We ran B3LYP-D4/C-PCM on the fourth intermediate in the aqueous cleavage of the B-N bond of B(NH2)2-NHB(NH2)2 (a cluster model of boron nitride) by water (helped by H3PO4) (3 further explicit waters, etchant at 1 mol/L, associative path; at this point: adduct) and found that its B-N distance (bond to the leaving group) is 1.601 Å, its B-O distance (new bond) is 1.439 Å and its angle between the new bond and the bond to the leaving group is 111 degrees. When the Li-Mg pair (Li_i–Mg_Si) in quartz (silicon(IV) oxide) (#154) (charge +1, spin 1, about C2 symmetry) is calculated with PBEsol on HSE06 geometries (remark: the ground state is unsure), the net spin on all the Li atoms is 0.00 electrons, the net spin on all the Mg atoms is -0.01 electrons, the net spin on all the O atoms is 2.03 electrons and the net spin on all the Si atoms is -0.03 electrons. We ran ωB97X-D3(BJ) on the transition state of the gas-phase insertion SiH2I2 + SiF2 → SiH2ISiF2I (singlet path) and found that its magnitude of the imaginary frequency is 196 cm-1 and its total Hirshfeld charge on the first reactant's atoms is 0.03 e. When a pair of Al2Se3 monolayers isostructural with α-In2Se3 and stacked fourfold side to fourfold side as AcBbA (lower) and BcCaB (upper) (sites lettered from the bottom, anions in capitals) is calculated with DFT (LDA) (remark: not checked against measurements), the valence band maximum relative to the vacuum above is -6.623 eV and the conduction band minimum relative to the vacuum above is -5.246 eV. We ran PBEsol on HSE06 geometries on the Ta-N pair (TaHf–NO) in baddeleyite-type hafnium(IV) oxide (charge -1, spin 1/2, on the O site with 4 Hf at a mean 2.20 Å, about C1 symmetry, nucleus: Ta with 6 O at 2.05 to 2.24 Å and 1 N at 2.12 Å, part of the defect and with the most spin) and found that its net spin on the atom (in its Voronoi cell) is 0.502 electrons. We ran DFT (r2SCAN) on an O atom (bonded to 2 In and 1 Ga at 1.83 to 2.12 Å) in amorphous In-Ga-O with In:Ga = 1:2 (defect-free, quenched sample 4) (remark: such values missed their lab check; a learned potential made the glass) and found that its quadrupole coupling C_Q of ¹⁷O is 5.80 MHz and its field-gradient asymmetry η is 0.28. We ran rev-vdW-DF2 on the band of the C-C stretch of CH3 bonded to C (mixed with the N-C stretch of CH2 bonded to C and N; the 3rd highest in wavenumber of 3 such; 2 modes per cell) at the reacting site after the step Si-H* + Hf(NEtMe)4 → Si-Hf(NEtMe)3* + HNEtMe on Si(100)-(2×1):H with one H bonded to each Si of every dimer (1.2 nm² cell) (remark: the product may have lower forms) and found that its mean length of the stretching bonds is 1.531 Å. We ran r2SCAN on HSE06 geometries on a Ni substitutional on Al (NiAl) in α-aluminum(III) oxide (charge 0, spin 1/2, about C1 symmetry, nucleus: O with 3 Al at 1.83 to 1.93 Å and 1 Ni at 1.96 Å, 1.96 Å from the atom with the most spin) (remark: in a test radical the isotropic part was over 25% off the all-electron value) and found that its isotropic ¹⁷O hyperfine coupling a is -48.6 MHz and its axial ¹⁷O hyperfine coupling b (A∥ = a + 2b) is -12.1 MHz. We ran RPBE ΔSCF on r2SCAN+rVV10 geometries on a Cl atom (in ClH2Si; bonded to Si) of the adsorbed product of the step SiH2Cl2 → SiH2Cl* + Cl* on adsorbate-free Cu (100) facet (coverage 0.99 per nm²) (remark: not checked against measurements; the product may have lower forms) and found that its core-level Cl 2p3/2 binding-energy shift (relative to Cl bonded to Si in gaseous SiH2Cl2, after adding the adsorbate-free surface's work function) is -2.98 eV. When a Ga atom (bonded to 6 O; 3.82 Å from the defect) at an O vacancy holding one H (charge +1; as H on metal; the missing O was bonded to 3 Ga; nearest metals Ga at 1.7 Å, Ga at 1.9 Å, Ga at 2.8 Å, Ga at 2.9 Å and Ga at 3.2 Å) in am-Ga2O3 is calculated with DFT (r2SCAN) (remark: not checked against measurements; a learned potential made the glass; without the cell's charged background, about 0.2 eV higher per unit of positive charge; with the core hole its sign may differ), the initial-state Ga 1s binding-energy shift (relative to its element's mean in the defect-free film) is -0.62 eV and the initial-state Ga 1s binding-energy shift (relative to the same atom without the defect) is -0.01 eV. When B on Ga's site next to Sn on Ga's site in wurtzite GaN (P63mc) (charge +1, C1 symmetry, local vibrational mode: the highest of 7) is calculated with RPBE at r2SCAN's lattice (remark: may lie within the host's longitudinal optical band), the harmonic wavenumber is 779 cm-1. We ran DD-r2SCAN on the C-B pair (CN–BSi) in β-trisilicon tetranitride (on the N site with 3 Si neighbours at a mean 1.73 Å, net spin 0 μB at charge 0 and 1 μB at charge -1) (remark: such values missed their lab check) and found that its relaxation energy (charge 0, from the geometry of charge -1) is 0.83 eV, its Huang Rhys factor (charge 0, from the geometry of charge -1) is 15, its effective phonon energy (charge 0, along the 0/-1 configuration coordinate) is 47 meV, its relaxation energy (charge -1, from the geometry of charge 0) is 3.52 eV, its Huang Rhys factor (charge -1, from the geometry of charge 0) is 70 and its effective phonon energy (charge -1, along the 0/-1 configuration coordinate) is 49 meV. We ran r2SCAN+rVV10 on r2SCAN geometries on cleavage along a (0001) plane decorated with H interstitials in elemental ruthenium (#194) (5.26 H per nm² or 1 per 3 primitive cells of the plane, neutral cell, cut between atomic planes 2.13 Å apart) and found that its change in the relaxed work of separation per H atom (its segregation energy from the crystal to the new surface, negative if it embrittles) is -1.04 eV and its relative change in the relaxed work of separation (from the pure crystal's) is -13.5 %. When an O atom (bonded to 3 Al at 1.81 to 1.83 Å; 2.6 Å from the defect's centre; 2.3 Å into the amorphous Al2O3 from the interface) at an O vacancy (charge +2; at the interface) in a stack of amorphous Al2O3 with an orthorhombic Hf0.5Zr0.5O2(100) overlayer is calculated with PBEsol ΔSCF on HSE06 geometries (remark: atoms' shifts narrowly missed their lab check; one small model of the interface; the alloy is an ordered stand-in), the core-level O 1s binding-energy shift (relative to the same atom without the defect) is 0.76 eV, the initial-state part of the O 1s shift (relative to the same atom without the defect) is 0.87 eV and the final-state (screening) part of the O 1s shift (relative to the same atom without the defect) is -0.11 eV. We ran r2SCAN ΔSCF on the O-Ta pair (O_i–Ta_Hf) in ordered Hf0.5Zr0.5O2 (#7) (polar orthorhombic phase, Hf and Zr in alternate (001) planes, charge +1, on the O site with 2 Zr at 2.04 to 2.16 Å and 1 Hf at 2.13 Å, atom: O with 1 O at 1.45 Å, 2 Zr at 2.10 to 2.14 Å and 1 Hf at 2.70 Å, part of the defect) (remark: such values missed their lab check) and found that its core-level O 1s binding-energy shift (relative to the mean over O's sites in the perfect crystal) is 2.41 eV, its initial-state part of the O 1s shift (relative to the mean over O's sites in the perfect crystal) is 2.36 eV and its final-state (screening) part of the O 1s shift (relative to the mean over O's sites in the perfect crystal) is 0.05 eV. We ran r2SCAN+rVV10 on N2H4 on the clean bixbyite Y2O3(111) surface (coverage 0.52 per nm², intact) and found that its shortest bond from adsorbate N to surface Y is 2.65 Å, its shortest hydrogen bond (N-H···O, from the adsorbate's H to the acceptor) is 1.85 Å, its largest change in N-H bond length on adsorption is 0.031 Å and its largest change in N-N bond length on adsorption is 0.015 Å. We ran LAK on r2SCAN geometries on a Zn atom (bonded to 4 O; 2.59 Å from the defect) at interstitial H (charge -1; as a hydroxyl; nearest metals In at 2.5 Å, Zn at 2.5 Å, Zn at 2.6 Å, Zn at 2.6 Å and Zn at 2.7 Å) in amorphous In-Zn-O with In:Zn = 1:3 (remark: such values missed their lab check; a learned potential made the glass; it may ionize in a larger cell; metals trap two of the electrons, and in HSE06 such forms are almost never as stable as charge +1; includes a lasting rearrangement of the glass) and found that its quadrupole coupling C_Q of ⁶⁷Zn is 19.0 MHz. We ran HSE06 ΔSCF on r2SCAN geometries on an O atom (neighbours Ga at 1.88 Å (which has 4 O), Zn at 1.98 Å (4 O), Zn at 2.00 Å (4 O), Zn at 2.04 Å (4 O)) in amorphous Ga-Zn-O with Ga:Zn = 1:2 (defect-free, quenched sample 6) (remark: not checked against measurements; a learned potential made the glass) and found that its core-level O 1s binding-energy shift (relative to its element's mean in the defect-free film) is 0.88 eV. When an O atom (bonded to 2 In and 1 Zn; 3.64 Å from the defect) at an O vacancy (charge 0; the missing O was bonded to 3 In and 1 Zn; nearest metals Zn at 1.6 Å, In at 2.1 Å, In at 2.3 Å, In at 2.8 Å and In at 2.9 Å) in In-Ga-Zn oxide (amorphous, 5:1:6 metal atomic ratio) is calculated with DFT (r2SCAN) (remark: such values missed their lab check; a learned potential made the glass), the quadrupole coupling C_Q of ¹⁷O is 4.43 MHz and the field-gradient asymmetry η is 0.37. We ran r2SCAN+rVV10 + harmonic transition-state theory on rescaled r2SCAN geometries and vibrations on Cl_i migration in Nb4N3 (#139) (on the way Cl takes a site of N and pushes that atom out, in the fastest direction, along [001]) (remark: not checked against measurements; the small cell strains the saddle, raising its energy; a lower path may have been missed; most of the impurity would be trapped at vacancies, so a measured diffusivity would be lower) and found that its log10 of the diffusivity in m²/s (100 °C) is -62.1, its log10 of the diffusivity in m²/s (400 °C) is -36.9, its log10 of the diffusivity in m²/s (800 °C) is -25.2, its activation energy of diffusion (Arrhenius slope at 400 °C) is 4.19 eV and its log10 of the diffusion prefactor D0 in m²/s (400 °C) is -5.5. We ran r2SCAN+rVV10 on a wurtzite-type AlN(0001) layer contacted on both sides by grounded IrAl(110) electrodes (8 cation planes thick, CsCl-type IrAl strained to fit the film, abrupt single-domain model, polarized from bottom to top, with one N vacancy in the outermost layer at the top interface, one per 83 Å², neutral cell, planes counted from the interface that the polarization points away from) (remark: not checked against measurements; the electrode is strained by up to 5.8%) and found that its defect-induced band shift relative to the Fermi level in cation plane 7 is -0.17 eV and its defect-induced band shift relative to the Fermi level in cation plane 8 is -0.22 eV. When gaseous Ge(OH)3 (name: trihydroxogermanium) is calculated with binary-encounter-Bethe (BEB) theory on G0W0 levels//ωB97X-D3(BJ) (remark: this method missed its lab check), the peak total electron-impact ionization cross section is 9.20 Å². When the etch step (*Ge)SiI3 + I(g) → *Ge• + SiI4(g) (I• breaking the last Si-Ge back bond, from the Si side) on mono-H-terminated Ge(111), one H per top-layer Ge (1.25 nm² cell) is calculated with RPBE//r2SCAN+rVV10 (remark: not checked against measurements; its electronic state is in doubt), the desorption energy of the gaseous product is -0.26 eV. We ran DFT (r2SCAN) on interstitial H near the interface of amorphous Al2O3 on bixbyite In2O3(001) (2.1 Å into the bixbyite In2O3 from interface 1, bonded to 1 O at charge +1, bonded to 1 In at charge -1, Fermi level at the VBM of bixbyite In2O3, against H2 molecules) (remark: one site in one model; not checked against measurements) and found that its formation energy (charge 0) is 2.39 eV.